Computed values

Crystal, Symmetry, Functional, Result
Si2GeC, "Pm, monoclinic", DFT-PBE, avg. distance from Ge to its 4 NNs 2.267 Å; avg. distance from C to its 4 NNs 2.006 Å
SnGe2ZnO4, "Pmm2, orthorhombic", rVV10, avg. distance from Ge to its 4 NNs 2.138 Å
SnGeSi18, "Cm, monoclinic", DFT-r2SCAN, avg. distance from Ge to its 4 NNs 2.382 Å; avg. distance from Sn to its 4 NNs 2.514 Å
Ge3Si3N8, Pm, DFT-PBEsol, avg. distance from Ge to its 4 NNs 1.828 Å